Compound	Case	Method	Remark	Net s spin on the atom (in its PAW sphere) [electrons]	Net p spin on the atom (in its PAW sphere) [electrons]	Net d spin on the atom (in its PAW sphere) [electrons]
low-density a-InGaZnO<sub>4</sub> (ρ = 5.53 g/cm³)	Zn atom (neighbours O at 1.91, 1.93, 2.07 and 2.08 Å; nearest metal Ga at 2.81 Å; 3.98 Å from the defect) at interstitial H (charge 0; as H on metal; nearest metals Zn at 1.7 Å, In at 2.4 Å, Zn at 2.7 Å, Zn at 3.0 Å and Zn at 3.8 Å)	HSE06 on r2SCAN geometries	a learned potential made the glass; the structure isn't a minimum in HSE06; this form is never the stable one in HSE06	0.002	0.003	0.003